Computed values

Task: estimate the r2SCAN+rVV10 result for Ga- and V-codoped o-ZrO₂ (Pca2₁), Ga at 3.12% and V at 3.12% of the cation sublattice (stress-free, one quasi-random Zr30GaVO64 cell, single domain, axis 1 the long one and 3 along the polarization as counted from fluorite) (remark: not checked against measurements).
Answer: elastic stiffness constant C44 77 GPa, elastic stiffness constant C55 71 GPa and elastic stiffness constant C66 105 GPa

Task: estimate the DFT (r2SCAN) result for polar orthorhombic (Pca21) HfO2 with Gd on 12.5% of the cation sites and F on 6.25% of the anion sites (stress-free, one quasi-random Hf28Gd4O60F4 cell, single domain, axis 1 the long one and 3 along the polarization as counted from fluorite) (remark: not checked against measurements).
Answer: elastic stiffness constant C44 85 GPa, elastic stiffness constant C55 83 GPa and elastic stiffness constant C66 117 GPa

Task: estimate the DFT-PBEsol result for Pca2₁ ZrO₂ with 12.5% Y on cation sites, compensated by vacancies on 3.12% of O sites ((001) film at 0% biaxial strain, one quasi-random Zr28Y4O62 cell, single domain, axis 1 the long one and 3 along the polarization as counted from fluorite) (remark: not checked against measurements; a more distorted form of the stress-free polar phase is lower).
Answer: elastic stiffness constant C44 67 GPa, elastic stiffness constant C55 65 GPa and elastic stiffness constant C66 95 GPa

Q: What does DFT (LDA) give for Mg- and W-codoped o-Hf₀.₅Zr₀.₅O₂ (Pca2₁), Mg at 6.25% and W at 6.25% of the cation sublattice (stress-free, one quasi-random Hf14Zr14Mg2W2O64 cell, single domain, axis 1 the long one and 3 along the polarization as counted from fluorite) (remark: not checked against measurements)?
A: The elastic stiffness constant C44 is 85 GPa, the elastic stiffness constant C55 is 88 GPa and the elastic stiffness constant C66 is 123 GPa.

Q: What does DFT (r2SCAN) give for Si- and Ti-codoped o-HfO₂ (Pca2₁), Si at 6.25% and Ti at 6.25% of the cation sublattice (stress-free, one quasi-random Hf28Si2Ti2O64 cell, single domain, axis 1 the long one and 3 along the polarization as counted from fluorite) (remark: not checked against measurements; the polar phase is strongly distorted)?
A: The elastic stiffness constant C44 is 79 GPa, the elastic stiffness constant C55 is 25 GPa and the elastic stiffness constant C66 is 77 GPa.

Q: What does hybrid DFT (HSE06) give for Si- and Ce-codoped o-Hf₀.₅Zr₀.₅O₂ (Pca2₁), Si at 3.12% and Ce at 3.12% of the cation sublattice (stress-free, one quasi-random Hf15Zr15SiCeO64 cell, single domain, axis 1 the long one and 3 along the polarization as counted from fluorite) (remark: not checked against measurements)?
A: The elastic stiffness constant C44 is 89 GPa, the elastic stiffness constant C55 is 82 GPa and the elastic stiffness constant C66 is 119 GPa.

Q: What does DFT (LDA) give for polar orthorhombic (Pca21) HfO2 with Ce on 12.5% of the cation sites ((001) film at -2% biaxial strain, one quasi-random Hf28Ce4O64 cell, single domain, axis 1 the long one and 3 along the polarization as counted from fluorite) (remark: not checked against measurements)?
A: The elastic stiffness constant C44 is 92 GPa, the elastic stiffness constant C55 is 97 GPa and the elastic stiffness constant C66 is 140 GPa.

Q: What does r2SCAN+rVV10 give for Ge-doped polar orthorhombic Hf₀.₇₅Zr₀.₂₅O₂ (Pca2₁) with Ge on 3.12% of cation sites (stress-free, one quasi-random Hf23Zr8GeO64 cell, single domain, axis 1 the long one and 3 along the polarization as counted from fluorite) (remark: not checked against measurements)?
A: The elastic stiffness constant C44 is 92 GPa, the elastic stiffness constant C55 is 87 GPa and the elastic stiffness constant C66 is 129 GPa.

Q: What does DFT (r2SCAN) give for polar orthorhombic (Pca21) ZrO2 with Zn on 6.25% of the cation sites and Mo on 6.25% of the cation sites (stress-free, one quasi-random Zr28Zn2Mo2O64 cell, single domain, axis 1 the long one and 3 along the polarization as counted from fluorite) (remark: not checked against measurements)?
A: The elastic stiffness constant C44 is 74 GPa, the elastic stiffness constant C55 is 58 GPa and the elastic stiffness constant C66 is 93 GPa.

Task: estimate the r2SCAN+rVV10 result for polar orthorhombic (Pca21) HfO2 with Al on 9.38% of the cation sites and V on 9.38% of the cation sites (stress-free, one quasi-random Hf26Al3V3O64 cell, single domain, axis 1 the long one and 3 along the polarization as counted from fluorite) (remark: not checked against measurements).
Answer: elastic stiffness constant C44 75 GPa, elastic stiffness constant C55 40 GPa and elastic stiffness constant C66 83 GPa